At the vdW-DF2 level, Si2H6 adsorbed on bare Cu(111) (coverage 1.14 per nm², reacted: split into 2 × SiH3 (on Cu), 1 Si-Si bond opened) (remark: the same calculation in r2SCAN+rVV10 missed its lab check; other products may be lower) shows an adsorption energy of the reacted state relative to the gas-phase molecule (negative if exothermic) of -0.14 eV.
At the r2SCAN+rVV10 level, Sn(NMe2)4 adsorbed on bare W(110) (coverage 0.88 per nm², reacted: split into SnC4H12N2 (on W) and 2 × C2H6N (on W), 2 Sn-N bonds opened) (remark: this method missed its lab check; other products may be lower) shows an adsorption energy of the reacted state relative to the gas-phase molecule (negative if exothermic) of -6.61 eV.